Crystal  Theory  Remark  Activation energy Ea (reference: reactants adsorbed separately) [eV]
ligand-elimination step Ru(CH2CHCHCH2)* + O* → Ru* + CH2CHCHCH2O* on Ru(0001)  RPBE//rev-vdW-DF2  -  2.28
the reaction CH3CHC(O)CHCHCCH* + O* → CH2CHC(O)CHCHCCH* + OH* on Mo(110)  optB88-vdW//rev-vdW-DF2  the same calculation in rev-vdW-DF2 missed its lab check  1.43